Computed values

Formula & Space group & System & Method & Remark & Energy measured from that of the Pm ordering with an unlike-pair fraction of 48% [meV/atom] \\
\hline
K$_{3}$NaAg$_{2}$SbBi & No. 6 & Pm order with 52% unlike pairs & MS-B86bl & doubtful: it includes the strain energy of another functional's geometry & 2.736 \\